Simulation summary

We ran DFT-r2SCAN on Y₂Lu₂S₅O (space group C2, #5) and found that its conduction-band effective mass is 0.85 m₀.